Computed values

a 5-layer stack of WS2 in AbA BcB CbC AcA CbC stacking, sites lettered from the bottom, anions in capitals by rev-vdW-DF2 (remark: not checked against measurements) => mean electrostatic potential at layer 2's atoms minus layer 1's (from the bottom) -52.4 mV, mean electrostatic potential at layer 3's atoms minus layer 2's (from the bottom) 0.1 mV, mean electrostatic potential at layer 4's atoms minus layer 3's (from the bottom) 60.8 mV, mean electrostatic potential at layer 5's atoms minus layer 4's (from the bottom) -68.5 mV
5-layer stack of WSe2 in AbA CaC AbA BaB AbA stacking, stacking listed bottom to top, anions in uppercase by rev-vdW-DF2 with spin-orbit coupling (remark: not checked against measurements) => mean electrostatic potential at layer 2's atoms minus layer 1's (from the bottom) 59.7 mV, mean electrostatic potential at layer 3's atoms minus layer 2's (from the bottom) -50.6 mV, mean electrostatic potential at layer 4's atoms minus layer 3's (from the bottom) -1.4 mV, mean electrostatic potential at layer 5's atoms minus layer 4's (from the bottom) -9.3 mV
5L MoS2 (AbA BaB AcA BaB AbA), stacking listed bottom to top, anions in uppercase by rev-vdW-DF2 with spin-orbit coupling (remark: not checked against measurements) => mean electrostatic potential at layer 2's atoms minus layer 1's (from the bottom) 9.0 mV, mean electrostatic potential at layer 3's atoms minus layer 2's (from the bottom) -59.9 mV, mean electrostatic potential at layer 4's atoms minus layer 3's (from the bottom) 59.9 mV, mean electrostatic potential at layer 5's atoms minus layer 4's (from the bottom) -9.0 mV